Calculated properties

With r2SCAN+rVV10 on rescaled r2SCAN geometries, we obtain for B diffusing interstitially in MoN (space group Pnma) (in its equilibrium configuration B kicks out a host N atom and occupies its site) (remark: not checked against measurements) an Em in the (100) plane (w/o ZPE) of 1.20 eV and a ZPE-corrected (100) in-plane migration barrier (ZPE from r2SCAN) of 1.17 eV.